First-principles data

Calculations on CuZrSi2 (P4/nmm, #129) with AM05 yield an electronic DOS in a window of about ±0.4 eV centered on the Fermi energy of 0.383 states/eV per atom.
With AM05, we obtain for ZrSnTe (P4/nmm) an electronic DOS in a window of about ±0.4 eV centered on the Fermi energy of 0.277 states/eV per atom.
With PBE+D3, we obtain for a neutral V_C center in Ge3C (P3m1, #156) (supercell of 36 atoms) an electronic DOS in a window of about ±0.4 eV centered on the Fermi energy of 0.208 states/eV per atom.
With LDA, we obtain for a Ge_Si center in CaF2-type cobalt disilicide (25% Ge substitution) an electronic DOS in a window of about ±0.4 eV centered on the Fermi energy of 0.385 states/eV per atom.
Calculations on Si5C4Ge (Cm, #8) with LDA yield an electronic DOS in a window of about ±0.4 eV centered on the Fermi energy of 0.094 states/eV per atom.
With PBE+D3(BJ), we obtain for tantalum(IV) selenide (P63/mmc, #194) (remark: doubtful) an electronic DOS in a window of about ±0.4 eV centered on the Fermi energy of 0.648 states/eV per atom.
Calculations on Fe3Co2Pt (P2/m) with LDA yield an electronic DOS in a window of about ±0.4 eV centered on the Fermi energy of 1.036 states/eV per atom, a spin polarisation in the vicinity of the Fermi level of -52.14 % and a maximum local spin moment of 2.714 Bohr magnetons.
With LDA, we obtain for hafnium(IV) carbide (I4/mmm, #139) (+1% biaxial strain in the (001) plane) an electronic DOS in a window of about ±0.4 eV centered on the Fermi energy of 0.153 states/eV per atom.
With rSCAN, we obtain for SnSi3C2Ge2 (R3m, #160) an electronic DOS in a window of about ±0.4 eV centered on the Fermi energy of 0.112 states/eV per atom.
Calculations on a Ni_Be center in antifluorite diberyllium boride (sublattice concentration 1/32) with PBE yield an electronic DOS in a window of about ±0.4 eV centered on the Fermi energy of 0.240 states/eV per atom.
With SCAN, we obtain for Ge5Si3C2 (Cm) an electronic DOS in a window of about ±0.4 eV centered on the Fermi energy of 0.065 states/eV per atom.
Calculations on a Pb_Pt center in Cu3Au-type Cu3Pt (12.5% Pb substitution) with PBEsol yield an electronic DOS in a window of about ±0.4 eV centered on the Fermi energy of 0.326 states/eV per atom.